compound	symmetry	system	theory	remark	ΔEf relative to the most stable Pd site (Ni-rich limit set by E_f = 0 for a native defect) [eV]	ΔEf relative to the most stable Pd site (Si-rich limit set by E_f = 0 for a native defect) [eV]	E_f − E_f,min for Pd sites at mid-range chemical potentials [eV]
NiSi	Pnma	Pd substituting for Ni	PBEsol	not checked against measurements	0.29	0.00	0.00